{"compound": "dimerized Ge(100) (2×1) fully covered by OH/H pairs, one per dimer, with the OH groups in line along one side of the row", "system": "C atom (in C6H18N3Zr; bonded to 3 H and N; one of 6 alike) of the adsorbed product of the step O-H* + Zr(NMe2)4 → O-Zr(NMe2)3* + HNMe2, coverage 0.78 per nm²", "method": "r²SCAN+rVV10", "remark": "the product may have lower forms", "length of the shortest carbon–hydrogen bond [Å]": 1.09, "longest C–H bond length [Å]": 1.10, "interatomic distance between bonded C and N atoms [Å]": 1.45, "height above the topmost non-hydrogen atom of the adsorbate-free surface [Å]": 3.1}
{"compound": "bixbyite In2O3", "space_group": "Ia-3", "system": "Si on In's site next to Ti on In's site, charge +2, C1 symmetry", "method": "PBEsol at r²SCAN's lattice", "average distance between the defect Si atom and 4 neighboring O atoms [Å]": 1.710}
{"compound": "Al3Zr (zirconium trialuminide)", "space_group": "I4/mmm", "system": "freestanding (101) thin film (t = 2 nm), D023 structure, 41 atomic layers, both faces Al-terminated and cut 0.49 Å above the next Al layer, 300 K, current along [010], by projection on atomic spheres", "method": "DFT-r2SCAN", "fraction of the ballistic conductance carried by layer 7 from the top (Al) [%]": 0.8, "fraction of the ballistic conductance carried by layer 8 from the top (Al) [%]": 1.0, "fraction of the ballistic conductance carried by layer 9 from the top (Al) [%]": 0.6, "fraction of the ballistic conductance carried by layer 10 from the top (Al) [%]": 0.7, "fraction of the ballistic conductance carried by layer 11 from the top (Al) [%]": 0.7, "fraction of the ballistic conductance carried by layer 12 from the top (Zr) [%]": 6.1}
{"compound": "O-site F in amorphous In-Ga mixed oxide ([In]:[Ga] = 2:1)", "system": "mean over sites", "method": "DFT-r2SCAN", "remark": "a learned potential made the glass; not checked against measurements; the sites that gave a value needn't be typical; some of the neutral vacancies are shallow in r2SCAN, and may ionise in a larger cell", "Fermi level, counted upwards from the conduction band minimum, at which the ion takes two electrons and parts into a neutral O vacancy and a distant ion (charge +1) [eV]": 1.09}
{"compound": "reaction HCl* → Cl* + H* on Si-terminated PtSi(011) (axes b < a < c) precovered with 6.3 Cl per nm²", "system": "1.58 nm² cell", "method": "RPBE//rev-vdW-DF2", "remark": "the layer rearranges into a higher form than its reference, and a lower one may exist; the surface itself rearranges", "reverse activation energy relative to the separately adsorbed products [eV]": 0.80}
{"compound": "pristine (110) face of RuAl", "system": "ordered monolayer of the carboxylic acid C9H18O2 (R-COOH → RCOO* + ½ H2, R = octyl)", "method": "optB88-vdW on rev-vdW-DF2 geometries", "remark": "not checked against measurements; r2SCAN+rVV10's magnetism here may be an artefact; a small difference, which magnifies errors", "ΔE per added molecule (3.19 → 3.99 molecules/nm², ΔE < 0 favorable) [eV]": -2.9, "ΔE per added molecule (3.99 → 5.32 molecules/nm², ΔE < 0 favorable) [eV]": -2.4}
{"compound": "amorphous In-Zn-O with In:Zn = 2:1", "system": "Zn atom (bonded to 4 O; 3.04 Å from the defect) at an O vacancy (charge +2; the missing O was bonded to 3 In; nearest metals In at 2.3 Å, In at 2.7 Å, In at 2.8 Å, Zn at 2.9 Å and Zn at 3.0 Å)", "method": "DFT-r2SCAN", "remark": "such values missed their lab check; a learned potential made the glass; includes a lasting rearrangement of the glass", "QCC C_Q for Zn-67 [MHz]": 23.8, "quadrupolar asymmetry": 0.58}
{"compound": "dissociation of adsorbed CH3CH2OH into adsorbed CH2CH2OH and H on Ir(111) with 1.9 preadsorbed Cp ligands per nm²", "system": "1.61 nm² cell", "method": "rev-vdW-DF2", "remark": "not checked against measurements; the layer has a lower arrangement that the search missed", "ΔE of reaction with adsorbates at infinite separation [eV]": -0.15}
{"compound": "4H-SiC slab with SiO2-covered polar surfaces", "system": "O atom (bonded to 2 Si at 1.64 Å with an angle of 123°; 2.6 Å from the defect's centre; 1.7 Å into the amorphous SiO2 from the interface at the C face (000-1) of 4H-SiC) at an O vacancy (charge 0; 4.3 Å into the amorphous SiO2 from the interface at the C face (000-1) of 4H-SiC) in a stack", "method": "HSE06 ΔSCF", "remark": "atoms' shifts narrowly missed their lab check; one small model of the interface", "ΔEB(O 1s) relative to the same atom in the defect-free system [eV]": 0.15}
{"compound": "surface-hydroxylated (0001) α-Al2O3 (areal density of bridging OH = 15.3 nm⁻²)", "system": "N atom (in a molecule with no bond to the surface; bonded to 2 C and Si; accepting an H bond from O; one of 3 alike) of intact adsorbed SiH(NMe2)3, coverage 0.73 per nm²", "method": "r²SCAN ΔSCF on r²SCAN+rVV10 geometries", "remark": "not checked against measurements", "shift in nitrogen 1s binding energy from that of nitrogen bonded to 2 C and Si in tris(dimethylamino)silane vapour [eV]": -0.96, "initial-state N 1s binding-energy shift vs. N bound to 2 C and Si in gas-phase tris(dimethylamino)silane (TDMAS) [eV]": -0.14, "relaxation contribution to the N 1s BE shift relative to N bonded to 2 C and Si in the free SiH(NMe2)3 molecule [eV]": -0.82}
{"compound": "4H-SiC(0001) slab whose top Si atoms each carry one OH", "system": "ordered monolayer of the silanetriol C4H12O3Si (O-H* + R-Si(OH)3 → O-Si(OH)2R* + H2O, R = butyl)", "method": "BEEF-vdW on rev-vdW-DF2 geometries", "remark": "not checked against measurements; on the hexagonally stacked one of this polytype's two terraces; the silanes aren't cross-linked; a small difference, which magnifies errors", "ΔE per added molecule (3.49 → 4.07 molecules/nm², ΔE < 0 favorable) [eV]": 0.2, "ΔE per added molecule (4.07 → 4.88 molecules/nm², ΔE < 0 favorable) [eV]": 4.1}
{"compound": "magnesium segregated at the Ru(0001)∥N-terminated WC-type TaN(0001) coincidence interface", "system": "one solute atom per 1.01 nm², matched at 16:13 surface cells, rotated by 13.9°, TaN strained by 2.2% and 2.2%", "method": "RPBE", "remark": "not checked against measurements; an idealized interface, with no sites tried inside the TaN", "energy change on moving the solute from a substitutional site in bulk Ru to the most stable segregation site [eV]": -2.06}
{"compound": "OH-terminated m-HfO2(001) (7.6 bridging OH nm⁻²)", "system": "Sn atom (in C8H25N4Sn; bonded to 4 N, and to 2 O of the surface) of reacted Sn(NMe2)4 (turned into C8H25N4Sn (with H from the slab, on Hf and O)), coverage 0.95 per nm²", "method": "r²SCAN ΔSCF on r²SCAN+rVV10 geometries", "remark": "not checked against measurements; other products may be lower", "core-level Sn 3d5/2 binding-energy shift relative to Sn bonded to 4 N in gaseous Sn(NMe2)4 [eV]": 0.15, "initial-state part of the Sn 3d5/2 shift (relative to Sn bonded to 4 N in gaseous Sn(NMe2)4) [eV]": 1.15, "final-state (screening) part of the Sn 3d5/2 shift (relative to Sn bonded to 4 N in gaseous Sn(NMe2)4) [eV]": -1.00}
{"compound": "As dangling bond (backed by two Ga and one In) with S in place of the As near the interface of Al2O3 on In0.5Ga0.5As(110)", "system": "0.6 Å into the In0.5Ga0.5As from interface 1, the upper (110) face of In0.5Ga0.5As against Al2O3", "method": "HISS", "remark": "one site in one model; the defect moves or rebonds away from this site; not checked against measurements", "passivation reaction energy (negative if exothermic) exchanging atoms with orthorhombic S8 and grey As (Fermi level at mid-gap of In0.5Ga0.5As) [eV]": -0.71}
{"compound": "clean GaP(110)", "system": "reaction H2Se(g) → SeH* + H* (dissociative adsorption; SeH goes to the Ga atom and H to the P atom) at two bonded surface atoms (bare Ga and bare P), 1.25 nm² cell", "method": "transition-state theory on RPBE//r²SCAN+rVV10", "remark": "r2SCAN+rVV10 missed its lab check on barriers", "log10 of the reaction rate per free site (s⁻¹) from the gas phase at 1 Torr and 400 °C": 0.1, "log10 of the reaction rate per free site (s⁻¹) from the gas phase at 1 Torr and 550 °C": 0.6, "log10 of the reaction rate per free site (s⁻¹) from the gas phase at 1 Torr and 700 °C": 0.9, "decadic logarithm of the unimolecular rate constant (s⁻¹) for reaction of the adsorbed complex at 400 °C": 9.0, "decadic logarithm of the unimolecular rate constant (s⁻¹) for reaction of the adsorbed complex at 550 °C": 9.8, "decadic logarithm of the unimolecular rate constant (s⁻¹) for reaction of the adsorbed complex at 700 °C": 10.3}
{"compound": "fluorinated MgO(111) with a bridging-F density of 13.1 nm⁻² and a HF coverage of 2.2 nm⁻²", "system": "reaction HF(g) → HF(surface, split or whole), 0.92 nm² cell", "method": "r²SCAN+rVV10", "remark": "not checked against measurements", "mean energy of reaction for building up this coverage from zero [eV]": -0.30, "mean differential reaction energy over the coverage step from 1.1 per nm² to this coverage [eV]": -0.44}
{"compound": "α-quartz germania", "system": "Al–Y defect pair (AlGe–YGe), charge -1, spin 1/2, about C1 symmetry, nucleus: Y with 4 O at 2.07 to 2.22 Å, part of the defect, 2.22 Å from the atom with the most spin", "method": "DFT-HSE06", "remark": "the isotropic part lacks core polarization", "isotropic hyperfine constant a of yttrium-89 [MHz]": 7.99, "⁸⁹Y dipolar hyperfine coupling constant T (A∥ = A_iso + 2T) [MHz]": -1.55}
{"compound": "OH-terminated m-ZrO2(-111) (4.5 bridging OH nm⁻²)", "system": "Si atom (bonded to 3 H and Si) of intact adsorbed Si2H6, coverage 0.75 per nm²", "method": "r²SCAN+rVV10", "remark": "a bond of the surface opens", "length of the shortest silicon–hydrogen bond [Å]": 1.49, "longest Si–H bond length [Å]": 1.51, "bond length d(Si-Si) [Å]": 2.38, "height above the topmost non-hydrogen atom of the adsorbate-free surface [Å]": 1.7}
{"compound": "amorphous In-Zn-O with In:Zn = 1:5", "system": "O atom (neighbours Zn at 2.02 Å (which has 3 O), Zn at 2.05 Å (4 O), Zn at 2.08 Å (4 O), Zn at 2.11 Å (4 O), Zn at 2.17 Å (4 O); 2.75 Å from the defect) at an O vacancy (charge 0; the missing O was bonded to 4 Zn; nearest metals Zn at 1.7 Å, Zn at 1.8 Å, Zn at 1.9 Å, Zn at 2.1 Å and Zn at 3.2 Å), 1 eV broadening, energy scale calibrated to ZnO's measured peak", "method": "LAK with a full core hole on r²SCAN geometries", "remark": "not checked against measurements; a learned potential made the glass; it may ionize in a larger cell", "O K-edge XANES peak height (absolute cross section, peak 1 of 2) [Mb]": 1.20, "absolute height of the 2nd of 2 peaks in the oxygen K-edge absorption spectrum [Mb]": 0.40}
{"compound": "bare W(110) surface", "system": "ordered monolayer of the phosphonic acid C11H26NO3P (R-PO(OH)2 → RPO3H* + ½ H2, R = 11-aminoundecyl), 4.72 molecules per nm², 1 per cell", "method": "optB88-vdW on rev-vdW-DF2 geometries", "remark": "this kind of calculation missed its lab check; such changes were mostly too negative; noisy by about 0.05 eV; its size may be too small, as electrons may leak into the layer", "work function shift ΔΦ on coating [eV]": -3.41}
{"compound": "otherwise clean AlN(10-10) surface", "system": "reaction NH2* + H* → NH* + H2(g) (elimination from an adsorbed fragment; the group's H leaves with the other site's H) at two bonded surface atoms (Al-NH2 and N-H), 1.23 nm² cell", "method": "r²SCAN+rVV10", "remark": "not checked against measurements; a structure isn't fully relaxed; the surface rearranged as it relaxed", "forward barrier from the beginning of the reaction path [eV]": 5.56}
{"compound": "amorphous multicomponent oxide with In, Ga and Zn cations in a mole ratio of 1:3:2", "system": "O atom (bonded to 2 Ga and 1 Zn; to 2 Ga and 2 Zn without the defect; 2.15 Å from the defect) at an O vacancy holding one H (charge +1; as H on metal; the missing O was bonded to 2 Ga and 2 Zn; nearest metals Zn at 1.7 Å, Ga at 1.9 Å, Ga at 2.3 Å, Zn at 2.4 Å and Ga at 3.4 Å)", "method": "HSE06 on r²SCAN geometries", "remark": "such values missed their lab check; a learned potential made the glass", "¹⁷O C_Q [MHz]": 5.85}
{"compound": "reaction HfCl4(gas) + 3 SiH4(gas) ⟶ HfSi(solid) + 2 SiCl2(gas) + 6 H2(gas)", "method": "rev-vdW-DF2", "remark": "this method missed its lab check, putting depositions too far uphill", "reaction energy without zero-point or thermal corrections [eV]": 3.33, "Gibbs free energy of reaction at 200 °C and 1 bar partial pressure of each gas [eV]": 0.83, "Gibbs free energy of reaction at 300 °C and 1 bar partial pressure of each gas [eV]": 0.36, "Gibbs free energy of reaction at 400 °C and 1 bar partial pressure of each gas [eV]": -0.12}
{"compound": "α-AlF3(01-12) at its fivefold site", "system": "reaction Al(CH3COO)2* + F* + CH3COOH(g) → Al(CH3COO)3* + HF(g) at a top Al atom (originally bonded to 5 F), 1.92 nm² cell", "method": "r²SCAN+rVV10", "remark": "not checked against measurements; a state may be metastable", "ligand-uptake reaction energy [eV]": 0.66}
{"compound": "cubic scandia", "space_group": "Ia-3", "system": "N substitutional on O (NO), net spin 1 μB at charge +2 and 0 μB at charge +1", "method": "DFT-r2SCAN", "remark": "this method missed its lab check", "E(+2/+1) - E_VBM [eV]": 1.08, "E_CBM - E(+2/+1) [eV]": 3.35}
{"compound": "diffusion of the Ni self-interstitial along the coincidence interface of Si-terminated NiSi2(111) with N-terminated TiN(111)", "system": "matched at 7:12 surface cells, rotated by 10.9°, TiN strained by -2.8% and -2.8%", "method": "RPBE", "remark": "the same calculation in r2SCAN missed its lab check; an idealized interface; a path might leave an antisite behind", "migration barrier along the easiest direction, referenced to bulk [eV]": -0.32, "migration barrier in the easiest direction minus the bulk's, plus the segregation energy [eV]": -1.58}
{"compound": "amorphous In-Ga-Zn oxide (In:Ga:Zn = 1:4:1)", "system": "O atom (bonded to 1 In, 1 Ga and 2 Zn at 1.82 to 2.24 Å), defect-free, quenched sample 6", "method": "HSE06 on r²SCAN geometries", "remark": "such values missed their lab check; a learned potential made the glass", "¹⁷O C_Q [MHz]": -2.10}
{"compound": "Zn on In's site beside a vacancy of Se in free-standing monolayer InSe", "method": "r²SCAN+rVV10", "remark": "such values missed their lab check", "E(+1/0) - E_VBM [eV]": 0.59, "E_CBM - E(+1/0) [eV]": 1.48, "ε(+1/0) − E_vac [eV]": -5.68, "E(0/−1) - E_VBM [eV]": 1.05, "E_CBM - E(0/−1) [eV]": 1.02, "ε(0/-1) − E_vac [eV]": -5.22}
{"compound": "molybdenum diffusion in the Rh lattice", "method": "DFT-PBEsol", "remark": "the same calculation in r2SCAN missed its lab check", "total activation energy for diffusion [eV]": 4.23}
{"compound": "(001)-oriented polar orthorhombic Hf0.5Zr0.5O2 (space group Pca2_1) between short-circuited (110)-oriented tungsten electrodes", "system": "8 cation planes thick, ordered alloy, bcc W strained to fit the film, abrupt single-domain model, polarization counted from cubic fluorite, with Y in place of all the outermost cations and 1/2 O removed for each outermost cation at its top interface", "method": "r²SCAN+rVV10", "remark": "not checked against measurements; such voltages were far off in lab checks, mostly with the wrong sign", "top-minus-bottom electron barrier asymmetry at D = 0, expressed as a voltage [V]": 0.12}
{"compound": "Ge4SeS3", "space_group": "P-1", "system": "Mo substitutional on Ge (MoGe), an ordered alloy, on the 2i site with 3 S neighbours at a mean 2.44 Å", "method": "r²SCAN+rVV10 with HSE06 band edges", "remark": "such peaks were too low in GaN", "luminescence band maximum for radiative capture of an electron by the defect with charge +1 [eV]": 0.65}
{"compound": "α-cristobalite SiO2(101) with 4.9 single silanols per nm²", "system": "band of the antisymmetric Si-C stretch of CH3 bonded to Si (mixed with the motion of the slab's own bonds; rock of CH3 bonded to Si; 2 modes per cell) at the reacting site before the step O-SiMe3* + HfCl4 → O-HfCl3* + SiMe3Cl (earlier: SiMe3(NMe2) binds at O-H and loses NMe2 as HNMe2), 1.6 nm² cell", "method": "rev-vdW-DF2", "remark": "such values missed their lab check in r2SCAN+rVV10; less sure, as it couples to atoms that were held", "intensity-weighted band centre (harmonic) [cm⁻¹]": 671}